We ran ωB97M-V/SMD//B3LYP-D4 on the third transition state in the aqueous cleavage of the Si-H bond of SiH(NH2)2-H (a cluster model of hydrogen-rich nitride or polysilazane) by water (3 further explicit waters, in pure water, associative path; at this point: 2 H transfers) and found that its Si-H Wiberg bond order (bond to the leaving group) is 0.86, its intrinsic atomic orbital charge on the central Si is 1.29 e and its intrinsic atomic orbital charge on the leaving H is -0.23 e.
We ran ωB97M-V/SMD//B3LYP-D4 on the intermediate in the aqueous cleavage of the Si-H bond of SiH(SiH3)(OH)-H (a cluster model of silicon) by HF2⁻ (3 further explicit waters, etchant at 1 mol/L, associative path; at this point: adduct) and found that its Si-H Wiberg bond order (bond to the leaving group) is 0.91, its intrinsic atomic orbital charge on the central Si is 0.90 e, its intrinsic atomic orbital charge on the leaving H is -0.19 e and its Si-F Wiberg bond order (new bond) is 0.35.